Simulation summary

Calculations on a (010)-oriented ZrTiSi4 surface (P-1, No. 2) (10.0 Å film) with HSEsol (remark: doubtful: it includes the strain energy of another functional's geometry) yield a surface energy of 1.98 J/m2. With PET-MAD-S 1.6 (machine-learned potential), we obtain for a (100)-oriented ScAsTe surface (P4/nmm, No. 129) (5.8 Å film) a surface energy of 1.01 J/m2. With HSE06 hybrid DFT, we obtain for a (100)-oriented KTlS surface (P21/m, No. 11) (11.1 Å film) a surface energy of 0.15 J/m2. With r2SCAN meta-GGA, we obtain for the (001) surface of Rh4Pd (Immm) (13.5 Å film) a surface energy of 2.60 J/m2. With HSE12, we obtain for a (001)-oriented RhGa4 surface (P-421c, No. 114) (9.7 Å film) (remark: doubtful: it includes the strain energy of another functional's geometry) a surface energy of 1.17 J/m2. With DFT (PBEsol), we obtain for a (001)-oriented CaMgAuAl surface (C2/m, No. 12) (7.6 Å film) a surface energy of 0.99 J/m2. With DFT-LDA, we obtain for a (100)-oriented TiCo4Ge6 surface (I-42m, No. 121) (9.1 Å film) (remark: doubtful: it includes the strain energy of another functional's geometry) a surface energy of 2.26 J/m2. Calculations on a (11-20)-oriented MgPb2SSe2 surface (P3m1, No. 156) (10.2 Å film) with r2SCAN meta-GGA yield a surface energy of 0.38 J/m2. With SevenNet-l3i5 (machine-learned potential), we obtain for a (001)-oriented Hf2V2C3 surface (C2/m, No. 12) (10.0 Å film) a surface energy of 2.26 J/m2. Calculations on a (100)-oriented Sr2CeO4 surface (Pbam, No. 55) (6.1 Å film) with r2SCAN meta-GGA yield a surface energy of 1.24 J/m2. Calculations on a (010)-oriented In3Ga2As4Sb surface (Cm, No. 8) (8.5 Å film) with r2SCAN meta-GGA yield a surface energy of 0.55 J/m2. With mBEEF, we obtain for a (010)-oriented Ga3NP2 surface (Imm2, No. 44) (16.4 Å film) (remark: doubtful: it includes the strain energy of another functional's geometry) a surface energy of 0.78 J/m2. With r2SCAN+rVV10, we obtain for a (100)-oriented CoNi2Zn surface (I4/mmm, No. 139) (5.3 Å film) a surface energy of 2.31 J/m2. Calculations on a (100)-oriented BeZn2Te3 surface (Imm2, No. 44) (6.3 Å film) with SevenNet-0 (machine-learned potential) yield a surface energy of 0.27 J/m2. With r2SCAN+SOC, we obtain for the (11-20) surface of Nb2WCN2 (P-6m2) (8.8 Å film) (remark: doubtful: it includes the strain energy of another functional's geometry) a surface energy of 2.88 J/m2. With BEEF-vdW, we obtain for the (110) surface of Hf2NbGa (P4/mmm) (4.9 Å film) (remark: doubtful: it includes the strain energy of another functional's geometry) a surface energy of 1.85 J/m2. With WC, we obtain for a (10-10)-oriented WNi2 surface (P6/mmm, No. 191) (10.5 Å film) (remark: doubtful: it includes the strain energy of another functional's geometry) a surface energy of 3.01 J/m2. With HSE06 hybrid DFT, we obtain for the (100) surface of SrRuFeGe2 (I-4m2) (8.2 Å film) (remark: doubtful: it includes the strain energy of another functional's geometry) a surface energy of 1.18 J/m2. Calculations on a (11-20)-oriented NaLuSe2 surface (R-3m, No. 166) (6.0 Å film) with DFT (PBEsol) yield a surface energy of 0.88 J/m2. With r2SCAN meta-GGA, we obtain for a (110)-oriented MnCoGa surface (I4mm, No. 107) (4.2 Å film) a surface energy of 1.54 J/m2. Calculations on a (010)-oriented MgTi4N5 surface (Immm, No. 71) (4.2 Å film) with r2SCAN+rVV10 yield a surface energy of 1.65 J/m2. Calculations on a (100)-oriented NaPdTl2F6 surface (I4/mmm, No. 139) (8.9 Å film) with DFT (PBEsol) yield a surface energy of 0.30 J/m2. With HSE06 hybrid DFT, we obtain for a (100)-oriented CaHfV2O8 surface (I-4m2, No. 119) (3.5 Å film) a surface energy of 0.62 J/m2. Calculations on a (11-20)-oriented NiAgAl3 surface (R3m, No. 160) (8.5 Å film) with DFT (PBEsol) yield a surface energy of 1.28 J/m2.